Compound & System & Functional & Remark & Initial-state chemical shift of the O 1s binding energy from its mean in the defect-free film [eV] & O 1s binding energy shift in the initial-state approximation, relative to the same atom without the defect [eV] \\
\hline
amorphous In-Ga-Zn oxide (In:Ga:Zn = 4:1:1) & O atom (bonded to 3 In and 1 Ga; 3.62 Å from the defect) at interstitial H (charge +1; as a hydroxyl; nearest metals In at 2.7 Å, Ga at 2.7 Å, In at 2.7 Å, In at 2.8 Å and In at 2.9 Å) & DFT-r2SCAN & not checked against measurements; a learned potential made the glass; without the cell's charged background, about 0.2 eV higher per unit of positive charge; with the core hole its sign may differ & 1.07 & 0.32 \\
In2O3 in the amorphous state & O atom (bonded to 4 In; 3.52 Å from the defect) at interstitial H (charge +1; as a hydroxyl; nearest metals In at 2.7 Å, In at 2.7 Å, In at 2.8 Å, In at 3.1 Å and In at 3.3 Å) & DFT-r2SCAN & not checked against measurements; a learned potential made the glass; includes a lasting rearrangement of the glass; without the cell's charged background, about 0.2 eV higher per unit of positive charge; with the core hole its sign may differ & 0.64 & -0.07 \\